Formula, Space group, System, Functional, Result
triclinic AlSSe2TeTlZn, P1, -, PBEsol, incompressibility 36 GPa
Ba2Nb2O7, C2/m, +1.5% uniaxial strain along [010], r²SCAN, strain energy 0.269 meV/atom; stress along the uniaxial loading direction (positive for tension) 0.292 GPa